Task: estimate the DFT-PBEsol result for Nb substituting for Ti in C15 TiCo2 in Fd-3m (1 in 8).
Answer: substitution energy 0.5 eV

Q: What does DFT-r2SCAN give for Bi substituting for Al in purple plague (AuAl2) (1 in 32) (remark: doubtful)?
A: The substitution energy is 1.7 eV.

Task: estimate the PET-OMat-S (machine-learned potential) result for Si_Zn in 2H-zinc(II) selenide (1 out of 18).
Answer: substitution energy 2.6 eV

Q: What does rSCAN give for Cd_Si (site 2 of 4) in silicon dioxide in P1, triclinic (1 out of 8) (remark: doubtful: it includes the strain energy of another functional's geometry)?
A: The substitution energy is 10.6 eV.

Q: What does DFT-r2SCAN give for Al_Ga (site 3 of 4) in Ga2PAs in P1, triclinic (+2% biaxial strain in the (010) plane (cubic {110}), 1 in 16 substituted) (remark: doubtful)?
A: The substitution energy is -0.4 eV.

Task: estimate the PET-MAD-S 1.6 (machine-learned potential) result for Ga_Ge (site 8 of 9) in Ge9C in R3m, rhombohedral (1 out of 36).
Answer: substitution energy 0.0 eV

Q: What does SevenNet-0 (machine-learned potential) give for O_C in Ti3TaC in C2/m, monoclinic (1 out of 6)?
A: The substitution energy is -3.1 eV.

Task: estimate the DFT-HSE06 result for Y_Ba in cubic barium disilicide (1 out of 8) (remark: doubtful: it includes the strain energy of another functional's geometry).
Answer: substitution energy 0.5 eV

Q: What does DFT (LDA) give for Si_C in Hf2CN in R3m, rhombohedral (1 out of 7) (remark: doubtful: it includes the strain energy of another functional's geometry)?
A: The substitution energy is 2.0 eV.

Task: estimate the TM result for Be_Te in β-tellurium trioxide (1 out of 8).
Answer: substitution energy 4.5 eV

Task: estimate the r2SCAN+rVV10 result for Fe substituting for Ni in Ni3In2Se2 in R-3m (1 in 12).
Answer: substitution energy 0.5 eV

Q: What does DFT-PBEsol give for B_C in KCN6O2 in P-1, triclinic (1 out of 4)?
A: The substitution energy is 0.2 eV.